Calculated properties

| crystal | space group | system | functional | remark | surface formation energy [J/m²] |
|---|---|---|---|---|---|
| Ba2VS4 | P21/m | (011) facet | r2SCAN+rVV10 | - | 0.5 |
| CaMo5O8 | P21/c | (012) facet | r²SCAN | - | 2.1 |
| MgHgSn2P4 | I-4 | (001) surface | r2SCAN+rVV10 | may be polar | 0.9 |
| ScTi | P-6m2 | (10-11) facet | r²SCAN | - | 1.4 |
| TiV6Ge | Pm-3 | (312) facet | r²SCAN | - | 2.6 |
| gurimite (barium orthovanadate) | - | (11-20) facet | r2SCAN+rVV10 | - | 0.8 |
| AsPO5 | P212121 | (021) facet | r2SCAN+rVV10 | perhaps lowered by a distortion | 1.3 |
| delta′-niobium mononitride | - | (20-23) facet | r²SCAN | - | 2.7 |
| NiGaGe | F-43m | (100) facet, spin polarization neglected | r²SCAN | - | 1.5 |
| Mg2Sn2AsP3 | C2 | (100) surface | r2SCAN+rVV10 | - | 1.0 |
| Rh4Zn3Sb | Im-3m | (211) facet | r²SCAN | - | 1.8 |
| TiW7 | P4/mmm | (113) surface | r2SCAN+rVV10 | - | 4.0 |